Relaxed structures from a DFT study of Al on Si's site at the Si core of the Frank partial of vacancy type in SiC (P63mc)

They can include metastable forms and reference structures, such as a clean host or a free molecule. Learned potentials proposed many of the starting structures, and made any amorphous part.

The defect in the dipole's cell (AlC360Si359, charge -1), relaxed in r2SCAN:
720
Lattice="15.9459 -19.0004 0.0069 16.0182 19.0004 0.1043 0 0 12.3107" pbc="T T T"
C 15.936 -9.071 0.032
Si 19.473 -8.436 0.049
C 21.252 -8.999 0.052
C 14.197 -6.486 0.051
C 19.481 -6.548 0.072
Si 15.983 -5.929 0.069
Si 21.237 -5.866 0.074
C 16.031 -4.059 0.106
C 21.251 -4.002 0.094
C 10.71 -3.705 0.068
Si 17.796 -3.437 0.111
Si 12.55 -3.335 0.104
C 8.988 2.863 0.12
Si 21.248 3.992 0.148
C 10.688 5.602 0.117
Si 7.116 5.744 0.067
C 16.01 5.929 0.124
C 21.274 5.855 0.108
Si 12.457 6.374 0.12
Si 17.771 6.571 0.116
C 7.126 7.652 0.065
C 12.468 8.251 0.097
C 17.768 8.463 0.091
Si 10.659 8.681 0.087
Si 15.991 9.078 0.091
C 10.663 10.561 0.065
C 17.873 -1.565 0.151
C 12.693 -1.51 0.188
Si 10.982 -0.87 0.236
Si 16.134 -0.935 0.162
Si 21.351 -0.914 0.153
C 16.125 0.93 0.194
Si 14.39 1.55 0.209
Si 19.529 1.55 0.228
C 14.294 3.409 0.164
C 19.49 3.423 0.159
Si 10.733 3.744 0.155
Si 16.033 4.056 0.154
C 11.044 0.918 0.295
C 21.25 0.912 0.317
Si 9.223 1.023 0.399
Si 6.352 0.231 1.224
C 4.492 -0.357 1.344
C 25.262 0.46 1.335
C 7.999 -3.315 1.406
C 2.629 -2.903 1.443
Si 4.455 -2.306 1.417
Si 0.787 0.32 1.427
C 16.781 -16.755 1.468
C 18.616 -14.201 1.52
C 13.231 -14.035 1.5
Si 15.028 -13.49 1.512
Si 20.403 -13.52 1.548
C 15.041 -11.568 1.543
C 9.728 -11.089 1.521
Si 13.285 -10.82 1.536
C 7.945 -8.382 1.501
Si 11.514 -8.144 1.539
C 6.166 -5.672 1.476
Si 7.97 -5.222 1.462
Si 24.226 -1.099 1.527
C 30.907 -0.31 1.543
Si 27.204 0.51 1.469
C 6.348 2.284 1.479
Si 2.659 2.875 1.468
C 20.401 -11.59 1.574
Si 18.606 -10.998 1.562
C 18.598 -9.097 1.581
C 13.266 -8.926 1.556
C 23.925 -8.75 1.6
Si 16.83 -8.456 1.578
Si 22.119 -8.307 1.595
C 16.845 -6.567 1.605
C 22.118 -6.439 1.61
C 11.521 -6.261 1.557
Si 18.611 -5.937 1.614
Si 13.34 -5.83 1.592
Si 23.867 -5.71 1.598
C 18.646 -4.065 1.643
C 13.399 -3.981 1.639
C 23.844 -3.892 1.595
Si 20.397 -3.405 1.642
Si 9.817 -3.009 1.61
Si 25.498 -2.973 1.587
C 29.119 -2.95 1.573
C 27.364 2.521 1.559
Si 29.182 3.021 1.571
Si 8.036 3.306 1.632
Si 23.881 3.802 1.571
C 8.028 5.216 1.618
C 23.931 5.652 1.589
Si 25.753 6.012 1.602
Si 9.776 6.096 1.647
Si 20.415 6.509 1.644
C 9.797 7.979 1.628
Si 7.981 8.373 1.605
C 15.123 8.421 1.635
C 20.417 8.393 1.622
Si 23.993 8.727 1.609
Si 13.329 8.941 1.631
Si 18.655 9.077 1.626
C 13.319 10.839 1.607
C 18.642 10.976 1.606
Si 11.511 11.3 1.601
Si 22.202 11.417 1.602
Si 16.858 11.632 1.603
C 11.498 13.213 1.588
C 16.843 13.553 1.582
Si 13.222 14.088 1.583
Si 18.638 14.173 1.575
Si 14.974 16.751 1.557
Si 15.184 -3.417 1.651
C 15.278 -1.553 1.699
C 20.486 -1.546 1.687
Si 13.552 -0.915 1.725
Si 18.73 -0.937 1.697
Si 16.956 1.562 1.736
C 11.679 3.32 1.706
C 16.894 3.439 1.697
C 22.093 3.36 1.689
Si 13.41 3.989 1.697
Si 18.641 4.056 1.692
C 13.371 5.839 1.663
C 18.64 5.932 1.659
Si 15.125 6.535 1.659
C 9.951 -1.179 1.804
C 13.569 0.927 1.758
C 18.688 0.927 1.757
Si 11.829 1.506 1.809
Si 22.169 1.512 1.878
C 8.765 -0.069 2.047
C 7.282 -0.558 2.611
Si 24.488 1.274 2.822
Si 7.18 -2.508 2.9
Si 3.565 0.304 2.918
C 14.039 -16.693 3.005
Si 15.869 -16.101 3.013
C 15.912 -14.173 3.047
Si 12.38 -13.298 3.043
Si 8.847 -7.846 3.04
C 8.834 -5.946 3.019
Si 5.313 -4.946 3.007
C 5.347 -3.003 2.967
C 1.723 -0.326 2.955
C 3.585 2.236 2.999
Si 5.401 2.907 3.027
Si 17.709 -13.558 3.062
C 17.716 -11.637 3.094
C 12.382 -11.381 3.071
Si 15.941 -10.97 3.087
Si 21.264 -10.887 3.121
Si 10.636 -10.566 3.061
C 15.936 -9.073 3.109
C 21.252 -8.999 3.129
C 10.601 -8.672 3.072
Si 14.178 -8.365 3.102
Si 19.473 -8.436 3.126
Si 24.799 -8.041 3.14
C 14.197 -6.486 3.129
C 19.481 -6.548 3.15
C 24.8 -6.172 3.137
Si 15.983 -5.929 3.147
Si 10.662 -5.569 3.095
Si 26.523 -5.265 3.132
C 10.71 -3.705 3.146
Si 22.993 -3.316 3.133
C 26.493 -3.338 3.126
Si 28.164 -2.334 3.099
C 23.155 -1.422 3.106
C 28.061 -0.272 3.051
Si 29.961 0.35 3.073
C 24.697 3.094 3.091
Si 26.546 3.321 3.107
C 5.382 4.87 3.08
C 26.599 5.25 3.136
Si 7.116 5.744 3.144
Si 23.075 6.331 3.139
C 7.126 7.652 3.142
C 23.075 8.207 3.146
C 10.663 10.56 3.142
C 21.304 10.848 3.143
C 15.975 10.978 3.147
Si 14.175 11.55 3.142
Si 19.538 11.587 3.141
C 14.151 13.486 3.123
C 19.53 13.506 3.119
Si 15.93 14.185 3.118
C 15.909 16.112 3.097
Si 17.729 16.749 3.084
Si 21.237 -5.866 3.152
C 16.031 -4.059 3.184
C 21.253 -4.001 3.172
Si 17.796 -3.438 3.189
Si 12.55 -3.335 3.182
C 17.872 -1.565 3.23
Si 16.133 -0.935 3.241
Si 21.36 -0.913 3.228
C 8.988 2.863 3.198
C 14.293 3.409 3.242
C 19.493 3.422 3.235
Si 10.733 3.744 3.232
Si 21.251 3.989 3.224
Si 16.032 4.056 3.232
C 10.688 5.602 3.194
C 16.01 5.929 3.202
C 21.275 5.852 3.184
Si 12.457 6.373 3.197
Si 17.77 6.571 3.194
C 12.468 8.251 3.175
C 17.768 8.463 3.169
Si 10.659 8.68 3.164
Si 21.321 8.957 3.156
Si 15.991 9.077 3.169
C 12.693 -1.51 3.265
Si 10.982 -0.87 3.314
C 16.123 0.93 3.274
Si 14.389 1.55 3.288
Si 19.541 1.55 3.302
C 11.044 0.918 3.373
C 21.277 0.917 3.383
Si 9.223 1.023 3.477
Si 6.353 0.231 4.301
C 4.494 -0.357 4.422
C 25.258 0.462 4.419
C 16.781 -16.754 4.547
Si 7.971 -5.222 4.539
C 7.999 -3.315 4.484
C 2.631 -2.903 4.521
Si 4.457 -2.306 4.495
Si 0.788 0.321 4.502
Si 2.66 2.875 4.547
C 18.616 -14.201 4.597
C 13.231 -14.037 4.578
Si 15.028 -13.49 4.591
Si 20.403 -13.52 4.625
C 15.041 -11.569 4.62
C 9.729 -11.095 4.596
Si 18.606 -10.998 4.639
Si 13.284 -10.822 4.614
C 13.266 -8.928 4.633
C 7.945 -8.383 4.579
Si 11.515 -8.144 4.616
C 11.521 -6.261 4.634
C 6.166 -5.672 4.554
C 29.114 -2.94 4.642
Si 24.228 -1.101 4.613
C 30.896 -0.31 4.614
Si 27.189 0.526 4.556
C 6.348 2.285 4.557
C 27.364 2.521 4.641
Si 14.974 16.752 4.631
C 20.4 -11.59 4.652
C 18.598 -9.097 4.659
C 23.925 -8.751 4.677
Si 16.83 -8.457 4.655
Si 22.119 -8.307 4.673
C 16.845 -6.567 4.682
C 22.118 -6.44 4.688
Si 18.611 -5.937 4.692
Si 13.34 -5.83 4.67
Si 23.867 -5.711 4.677
C 18.647 -4.064 4.721
C 13.399 -3.981 4.717
C 23.844 -3.893 4.673
Si 15.184 -3.417 4.728
Si 20.399 -3.404 4.72
Si 9.817 -3.009 4.688
Si 25.498 -2.975 4.668
Si 29.184 3.022 4.653
Si 8.037 3.306 4.71
Si 23.879 3.798 4.653
C 8.028 5.216 4.696
C 23.931 5.648 4.665
C 13.371 5.839 4.741
C 18.64 5.931 4.736
Si 25.754 6.002 4.68
Si 9.776 6.095 4.725
Si 15.125 6.535 4.737
Si 20.415 6.509 4.721
C 9.797 7.978 4.706
Si 7.982 8.372 4.683
C 15.123 8.421 4.712
C 20.417 8.392 4.699
Si 23.994 8.725 4.686
Si 13.329 8.94 4.709
Si 18.655 9.077 4.703
C 13.319 10.837 4.685
C 18.642 10.975 4.684
Si 11.511 11.298 4.679
Si 22.203 11.417 4.68
Si 16.858 11.631 4.681
C 11.497 13.212 4.665
C 16.844 13.552 4.66
Si 13.22 14.085 4.657
Si 18.639 14.173 4.653
C 15.278 -1.553 4.777
C 20.491 -1.544 4.762
Si 13.551 -0.915 4.803
Si 18.733 -0.937 4.772
C 13.569 0.927 4.837
C 18.696 0.928 4.831
Si 16.96 1.562 4.811
C 11.679 3.32 4.784
C 16.895 3.438 4.774
C 22.092 3.36 4.768
Si 13.41 3.989 4.776
Si 18.643 4.055 4.769
C 9.951 -1.179 4.882
Si 11.829 1.506 4.887
Si 22.171 1.513 4.961
C 8.765 -0.069 5.125
C 7.283 -0.558 5.688
Si 24.484 1.273 5.912
C 5.347 -3.003 6.045
Si 7.18 -2.509 5.978
C 1.723 -0.326 6.029
Si 3.564 0.304 5.994
C 14.039 -16.694 6.083
Si 15.868 -16.101 6.092
C 15.911 -14.173 6.125
Si 17.709 -13.558 6.14
Si 12.379 -13.299 6.124
C 12.382 -11.381 6.149
Si 10.636 -10.566 6.138
C 10.601 -8.672 6.148
Si 8.847 -7.846 6.118
C 8.834 -5.946 6.096
Si 5.313 -4.946 6.085
C 28.06 -0.273 6.104
C 3.585 2.236 6.077
Si 5.401 2.906 6.104
C 17.716 -11.638 6.171
Si 15.941 -10.97 6.165
Si 21.264 -10.887 6.199
C 15.936 -9.073 6.186
C 21.252 -8.999 6.207
Si 14.178 -8.365 6.179
Si 19.473 -8.436 6.204
Si 24.799 -8.042 6.217
C 14.197 -6.486 6.206
C 19.481 -6.548 6.227
C 24.801 -6.174 6.214
Si 15.983 -5.929 6.224
Si 21.237 -5.866 6.23
Si 10.662 -5.569 6.173
Si 26.523 -5.266 6.211
C 21.253 -4.001 6.25
C 10.71 -3.705 6.223
Si 22.993 -3.317 6.212
C 26.493 -3.339 6.204
Si 28.164 -2.335 6.176
C 23.154 -1.423 6.184
Si 29.96 0.35 6.15
C 24.697 3.094 6.171
Si 26.545 3.319 6.196
C 5.382 4.87 6.157
C 26.599 5.249 6.215
Si 7.116 5.744 6.222
Si 23.074 6.332 6.215
C 7.126 7.651 6.22
C 23.075 8.208 6.222
C 17.768 8.462 6.247
Si 10.66 8.68 6.242
Si 21.321 8.957 6.233
Si 15.992 9.077 6.247
C 10.664 10.56 6.22
C 21.304 10.849 6.221
C 15.975 10.978 6.224
Si 14.175 11.55 6.219
Si 19.538 11.587 6.219
C 14.151 13.485 6.197
C 19.53 13.506 6.197
Si 15.93 14.185 6.194
C 15.908 16.112 6.171
Si 17.728 16.749 6.16
C 16.032 -4.059 6.261
Si 17.796 -3.437 6.266
Si 12.55 -3.335 6.26
C 17.873 -1.564 6.306
C 12.692 -1.51 6.343
Si 16.135 -0.935 6.318
Si 21.361 -0.913 6.307
C 8.988 2.863 6.276
C 14.294 3.409 6.319
C 19.492 3.422 6.312
Si 10.733 3.744 6.31
Si 21.25 3.991 6.302
Si 16.033 4.056 6.31
C 10.688 5.602 6.272
C 16.01 5.929 6.28
C 21.274 5.854 6.261
Si 12.457 6.373 6.275
Si 17.771 6.57 6.272
C 12.468 8.251 6.253
Si 10.982 -0.87 6.392
C 16.127 0.93 6.351
Si 14.392 1.55 6.365
Si 19.543 1.551 6.379
C 11.044 0.918 6.451
C 21.275 0.917 6.461
Si 9.223 1.023 6.555
Si 6.352 0.23 7.379
C 4.492 -0.357 7.5
C 25.263 0.455 7.496
C 16.78 -16.755 7.625
C 6.166 -5.672 7.631
Si 7.97 -5.222 7.617
C 7.999 -3.315 7.561
C 2.629 -2.903 7.598
Si 4.455 -2.306 7.572
Si 0.786 0.319 7.577
Si 27.204 0.504 7.644
C 6.347 2.284 7.635
Si 2.658 2.875 7.625
C 18.616 -14.202 7.675
C 13.23 -14.036 7.657
Si 15.027 -13.49 7.67
Si 20.403 -13.52 7.703
C 15.041 -11.568 7.698
C 20.401 -11.59 7.729
C 9.728 -11.089 7.672
Si 18.606 -10.998 7.717
Si 13.285 -10.821 7.692
C 18.598 -9.098 7.736
C 13.266 -8.927 7.71
Si 16.83 -8.456 7.732
C 7.945 -8.382 7.656
Si 11.514 -8.144 7.694
C 11.521 -6.261 7.712
Si 13.34 -5.83 7.747
C 23.845 -3.897 7.749
Si 25.498 -2.975 7.748
C 29.119 -2.953 7.712
Si 24.225 -1.103 7.694
C 30.906 -0.311 7.686
C 27.363 2.517 7.724
Si 29.181 3.02 7.736
Si 23.877 3.805 7.731
C 23.93 5.654 7.741
C 11.497 13.212 7.743
C 16.843 13.553 7.737
Si 13.222 14.086 7.732
Si 18.638 14.173 7.731
Si 14.974 16.751 7.705
C 23.925 -8.75 7.755
Si 22.119 -8.308 7.751
C 16.845 -6.567 7.759
C 22.118 -6.441 7.765
Si 18.611 -5.937 7.769
Si 23.868 -5.714 7.754
C 18.647 -4.064 7.798
C 13.399 -3.981 7.794
Si 15.184 -3.417 7.806
Si 20.398 -3.404 7.797
Si 9.817 -3.009 7.766
C 20.488 -1.544 7.838
Si 18.733 -0.937 7.85
Si 8.036 3.306 7.788
C 22.089 3.366 7.844
Si 18.643 4.054 7.847
C 8.028 5.216 7.774
C 13.372 5.839 7.819
C 18.641 5.931 7.814
Si 25.753 6.011 7.756
Si 9.776 6.095 7.803
Si 15.126 6.535 7.814
Si 20.416 6.509 7.799
C 9.797 7.978 7.784
Si 7.982 8.372 7.761
C 15.123 8.421 7.79
C 20.417 8.393 7.777
Si 23.993 8.727 7.763
Si 13.329 8.941 7.787
Si 18.655 9.077 7.781
C 13.319 10.839 7.763
C 18.642 10.975 7.761
Si 11.511 11.299 7.757
Si 22.202 11.417 7.757
Si 16.858 11.632 7.759
C 15.278 -1.553 7.854
Si 13.552 -0.915 7.88
C 13.569 0.926 7.913
C 18.7 0.928 7.91
Si 16.963 1.562 7.89
C 11.68 3.32 7.861
C 16.896 3.438 7.852
Si 13.411 3.989 7.853
C 9.951 -1.179 7.96
Si 11.829 1.506 7.964
Si 22.178 1.517 8.034
C 8.764 -0.069 8.202
C 7.282 -0.558 8.766
Si 24.475 1.282 8.971
C 5.346 -3.003 9.122
Si 7.179 -2.509 9.055
C 1.718 -0.326 9.108
C 28.106 -0.33 9.132
Si 3.561 0.304 9.073
C 14.032 -16.698 9.162
Si 15.86 -16.105 9.17
C 15.911 -14.173 9.203
Si 17.708 -13.559 9.217
Si 12.379 -13.293 9.202
C 17.717 -11.638 9.248
C 12.383 -11.376 9.226
Si 15.942 -10.968 9.242
Si 10.636 -10.565 9.215
C 10.6 -8.672 9.226
Si 8.847 -7.846 9.195
C 8.833 -5.946 9.174
Si 5.312 -4.946 9.162
Si 28.173 -2.315 9.24
Si 29.941 0.332 9.22
C 3.584 2.236 9.155
Si 5.4 2.906 9.182
C 24.695 3.104 9.242
C 5.381 4.87 9.235
C 15.906 16.113 9.25
Si 17.725 16.75 9.239
Si 21.263 -10.887 9.277
C 15.936 -9.072 9.263
C 21.252 -8.999 9.285
Si 14.178 -8.364 9.256
Si 19.473 -8.436 9.282
Si 24.799 -8.041 9.296
C 14.197 -6.486 9.283
C 19.48 -6.549 9.305
C 24.801 -6.172 9.293
Si 15.983 -5.929 9.302
Si 21.236 -5.868 9.307
Si 10.662 -5.569 9.251
Si 26.524 -5.26 9.289
C 16.031 -4.059 9.338
C 21.251 -4.005 9.327
C 10.71 -3.705 9.301
Si 17.796 -3.437 9.343
Si 12.55 -3.335 9.337
Si 22.99 -3.324 9.287
C 26.497 -3.334 9.281
C 23.141 -1.443 9.253
Si 26.546 3.339 9.281
C 26.595 5.268 9.285
C 10.688 5.602 9.35
Si 7.116 5.744 9.3
C 21.275 5.855 9.34
Si 23.075 6.333 9.294
Si 17.771 6.571 9.349
C 7.126 7.652 9.298
C 23.076 8.209 9.301
C 12.468 8.251 9.33
C 17.768 8.463 9.324
Si 10.66 8.681 9.32
Si 21.321 8.958 9.311
Si 15.991 9.078 9.324
C 10.663 10.561 9.298
C 21.304 10.849 9.299
C 15.974 10.979 9.302
Si 14.174 11.553 9.298
Si 19.538 11.587 9.296
C 14.149 13.49 9.277
C 19.529 13.507 9.274
Si 15.928 14.187 9.272
C 17.872 -1.565 9.383
C 12.693 -1.51 9.421
Si 16.134 -0.935 9.395
Si 21.36 -0.914 9.384
C 16.126 0.93 9.427
Si 14.391 1.55 9.441
C 8.988 2.863 9.353
C 14.294 3.409 9.397
C 19.493 3.422 9.391
Si 10.733 3.744 9.388
Si 21.25 3.992 9.38
Si 16.033 4.056 9.387
C 16.01 5.929 9.357
Si 12.457 6.374 9.353
Si 10.982 -0.87 9.469
C 11.044 0.918 9.528
C 21.292 0.918 9.547
Si 19.551 1.551 9.46
Si 9.223 1.023 9.632
Si 6.351 0.231 10.457
C 25.139 0.475 10.545
C 7.999 -3.315 10.639
Si 4.455 -2.306 10.65
C 4.491 -0.357 10.578
C 16.778 -16.756 10.702
C 13.241 -14.02 10.734
Si 15.031 -13.483 10.746
C 7.945 -8.382 10.734
C 6.165 -5.672 10.709
Si 7.97 -5.222 10.695
C 2.628 -2.903 10.676
Si 0.778 0.319 10.657
Al 27.169 0.522 10.711
C 6.347 2.284 10.712
Si 2.657 2.875 10.702
C 18.615 -14.202 10.753
Si 20.403 -13.521 10.781
C 15.045 -11.563 10.776
C 20.4 -11.59 10.807
C 9.728 -11.089 10.751
Si 18.606 -10.998 10.795
Si 13.287 -10.819 10.769
C 18.598 -9.098 10.814
C 13.266 -8.925 10.788
C 23.925 -8.75 10.833
Si 16.83 -8.457 10.81
Si 22.119 -8.307 10.829
Si 11.514 -8.144 10.772
C 16.844 -6.567 10.837
C 22.118 -6.44 10.843
C 11.521 -6.261 10.79
Si 18.611 -5.937 10.847
Si 13.34 -5.83 10.825
Si 23.868 -5.709 10.833
C 23.845 -3.891 10.829
Si 9.817 -3.009 10.843
Si 25.5 -2.963 10.824
C 29.113 -2.936 10.797
Si 24.205 -1.099 10.757
C 30.892 -0.313 10.77
C 27.357 2.613 10.803
Si 29.167 3.034 10.81
Si 23.88 3.802 10.809
C 23.93 5.653 10.82
Si 25.754 6.011 10.835
Si 7.982 8.373 10.839
Si 23.994 8.727 10.841
C 13.319 10.839 10.84
C 18.642 10.976 10.839
Si 11.511 11.301 10.834
Si 22.202 11.417 10.835
Si 16.858 11.633 10.837
C 11.497 13.214 10.821
C 16.842 13.554 10.815
Si 13.218 14.096 10.812
Si 18.638 14.174 10.808
Si 14.969 16.753 10.786
C 18.646 -4.065 10.876
C 13.399 -3.981 10.872
Si 15.184 -3.417 10.883
Si 20.397 -3.405 10.874
C 15.278 -1.553 10.932
C 20.487 -1.545 10.916
Si 18.732 -0.937 10.927
Si 8.036 3.306 10.865
C 11.68 3.32 10.939
C 16.895 3.438 10.93
C 22.088 3.367 10.926
Si 13.411 3.989 10.93
Si 18.642 4.055 10.925
C 8.028 5.216 10.851
C 13.371 5.84 10.897
C 18.64 5.932 10.892
Si 9.776 6.096 10.88
Si 15.125 6.536 10.892
Si 20.415 6.51 10.877
C 9.797 7.979 10.862
C 15.123 8.421 10.868
C 20.417 8.393 10.855
Si 13.329 8.941 10.864
Si 18.655 9.077 10.858
C 9.951 -1.179 11.037
Si 13.552 -0.915 10.958
C 13.569 0.927 10.99
C 18.694 0.928 10.984
Si 11.829 1.506 11.042
Si 16.96 1.562 10.965
Si 22.16 1.523 11.15
C 8.764 -0.069 11.28
C 7.282 -0.558 11.843
Si 7.18 -2.508 12.133
Si 3.561 0.304 12.15
Si 24.451 1.287 12.06
C 14.034 -16.697 12.237
Si 15.861 -16.104 12.245
Si 5.312 -4.946 12.24
C 5.346 -3.003 12.2
C 1.718 -0.326 12.186
C 3.584 2.236 12.232
C 15.912 -14.173 12.28
Si 17.708 -13.559 12.295
Si 12.38 -13.291 12.276
C 17.717 -11.638 12.327
C 12.384 -11.374 12.304
Si 15.942 -10.968 12.321
Si 10.636 -10.565 12.294
C 10.6 -8.672 12.304
Si 14.178 -8.364 12.334
Si 8.847 -7.846 12.273
C 8.833 -5.946 12.252
Si 10.662 -5.569 12.328
Si 28.175 -2.315 12.345
C 23.141 -1.423 12.339
C 28.11 -0.326 12.336
Si 29.945 0.333 12.315
Si 5.4 2.906 12.26
C 24.702 3.105 12.325
Si 26.548 3.344 12.334
C 5.381 4.87 12.313
C 15.906 16.113 12.329
Si 17.725 16.75 12.317
Si 21.263 -10.887 12.354
Si 24.799 -8.04 12.373
C 24.802 -6.171 12.371
Si 26.524 -5.26 12.366
Si 22.99 -3.315 12.366
C 26.498 -3.334 12.36
C 26.597 5.271 12.378
Si 23.075 6.332 12.372
C 23.076 8.209 12.379
Si 21.321 8.958 12.389
C 21.304 10.849 12.377
C 15.974 10.98 12.38
Si 14.174 11.553 12.375
Si 19.538 11.587 12.374
C 14.149 13.491 12.355
C 19.529 13.507 12.352
Si 15.928 14.188 12.35
